Calculated properties

Within MN15-L, monoclinic NbInO4 (+1.5% strain applied along the [010] axis) is found to have a photon energy at which the absorption coefficient reaches 10 μm⁻¹ of 4.458 eV, a reflectance at 589 nm of 14.79 %, an optical constant n at 589 nm of 2.250, an extinction coefficient k at 589 nm of 0.000, an optical constant n at 193 nm of 2.044 and an extinction coefficient k at 193 nm of 1.346.
BaSc4O7 [Pmn21] (on the lattice of BaGa4O7) was studied in GGA-PBEsol, where its photon energy at which the absorption coefficient reaches 10 μm⁻¹ equals 4.702 eV, its reflectance at 589 nm equals 13.45 %, its optical constant n at 589 nm equals 2.158, its extinction coefficient k at 589 nm equals 0.000, its optical constant n at 193 nm equals 2.583 and its extinction coefficient k at 193 nm equals 1.388.